Task: estimate the vdW-DF-cx result for monoclinic ZnCdMg₂Te₄ (Cm).
Answer: ΔH_f -0.6 eV atom⁻¹

Task: estimate the rSCAN result for rhombohedral CrPbF₆ (R-3m) (remark: doubtful: it includes the strain energy of another functional's geometry).
Answer: ΔH_f -2.7 eV atom⁻¹

Q: What does r²SCAN give for hexagonal Ga₅Ba₅Ge (P-6m2)?
A: The ΔH_f is -0.6 eV atom⁻¹.

Task: estimate the AM05 result for tetragonal BiGa₂Sb (P-4m2) (P-4m2 site ordering, fraction of unlike pairs = 17%) (remark: doubtful: it includes the strain energy of another functional's geometry).
Answer: ΔH_f 0.0 eV atom⁻¹

Q: What does r²SCAN give for Nb3Co8Zn (P3m1) (remark: doubtful: it includes the strain energy of another functional's geometry)?
A: The ΔH_f is 0.0 eV atom⁻¹.

Task: estimate the rev-vdW-DF2 result for SnTaS2Te2 (P3m1).
Answer: ΔH_f -0.4 eV atom⁻¹

Task: estimate the SevenNet-0 (machine-learned potential) result for monoclinic Al₃InAs₂P₂ (Pm).
Answer: ΔH_f -0.5 eV atom⁻¹

Task: estimate the GGA-PBEsol result for trigonal Bi₂STeH₂ (P-3m1).
Answer: ΔH_f 0.1 eV atom⁻¹

Task: estimate the MACE-MPA-0 (machine-learned potential) result for SnCd3SSe3 (I4mm).
Answer: ΔH_f -0.5 eV atom⁻¹

Task: estimate the HSE result for rhombohedral Ni₂BaSi (R3m).
Answer: ΔH_f -0.3 eV atom⁻¹

Task: estimate the HSE result for tetragonal ReCaBa₂O₆ (I4/m) (remark: doubtful: it includes the strain energy of another functional's geometry).
Answer: ΔH_f -2.5 eV atom⁻¹

Q: What does r²SCAN+D3(BJ)-ATM give for tetragonal Ti₄N₂O₅ (I4cm)?
A: The ΔH_f is -2.7 eV atom⁻¹.